{"compound": "clean Ru(0001)", "system": "surface Ru atom (bonded to 9 Ru, and to F of the adsorbate; level with the adsorbate-free surface's top heavy atom) beside intact adsorbed CF2, surface coverage 0.99 nm⁻²", "method": "r2SCAN ΔSCF on r2SCAN+rVV10 geometries", "remark": "its lab check passed, but had no case like this", "ruthenium 3d5/2 electron binding energy below the Fermi level after calibration against a single experimental peak [eV]": 279.68, "Ru 3d5/2 core-level shift with respect to the substrate line [eV]": -0.31, "Ru 3d5/2 XPS shift due to initial-state effects, measured from the substrate's own peak [eV]": -0.23, "screening component of the substrate-referenced ruthenium 3d5/2 binding-energy shift [eV]": -0.08}